With SCAN, we obtain for the neutral O interstitial (O_{i}) in TiSi2-type RuAl2 (supercell of 24 atoms, under ruthenium-rich conditions) (remark: doubtful: it includes the strain energy of another functional's geometry) a ΔE_f of -0.49 eV.